* amorphous SiO2 with 4.1 OH per nm², etch step (*O)SiF3 + CH3F(g) → *OCH3 + SiF4(g) (CH3F breaking the last Si-O back bond; once the site has reacted with 2 HF), at the Si that starts bonded to F at 1.56, F at 1.57, F at 1.57 and O at 1.60 Å, whose 1.60 Å bond breaks, 1.45 nm² cell: transition-state theory on HSE06-D3(BJ)//r²SCAN+rVV10 with a CCSD(T) cluster correction (remark: r2SCAN+rVV10 missed its lab check on barriers; one patch of a glass that a learned potential made; one site of one small amorphous model; the surface is metastable, as it has a lower form) log base 10 of the number of barrier crossings per second per open site from the gas at 25 °C and 1 Torr -34.4, log base 10 of the number of barrier crossings per second per open site from the gas at 250 °C and 1 Torr -18.9, log base 10 of the number of barrier crossings per second per open site from the gas at 600 °C and 1 Torr -10.5, common logarithm of the rate coefficient in s⁻¹ for crossing the barrier from the adsorbed state at 25 °C -29.5, common logarithm of the rate coefficient in s⁻¹ for crossing the barrier from the adsorbed state at 250 °C -12.0, common logarithm of the rate coefficient in s⁻¹ for crossing the barrier from the adsorbed state at 600 °C -2.7
* Si(111), with one OH on each top Si atom, reaction O-H* + MoO2Cl2 → O-MoO2Cl* + HCl (first ligand exchange), 1.15 nm² cell: transition-state theory on RPBE//r²SCAN+rVV10 (remark: r2SCAN+rVV10 missed its lab check on barriers) decadic logarithm of the rate per available site in 1/s, from the gas phase over the barrier, at 1 Torr and 100 °C -13.6, decadic logarithm of the rate per available site in 1/s, from the gas phase over the barrier, at 1 Torr and 200 °C -10.7, decadic logarithm of the rate per available site in 1/s, from the gas phase over the barrier, at 1 Torr and 300 °C -8.8, decadic logarithm of the rate per available site in 1/s, from the gas phase over the barrier, at 1 Torr and 400 °C -7.4